HSE06 gives Ba3Ga3N5 (P-1) a theoretical band gap of 2.36 eV.

HSE06+D3 predicts that BrHMgMo2OTe4 (P3m1) has a theoretical band gap of 0.78 eV.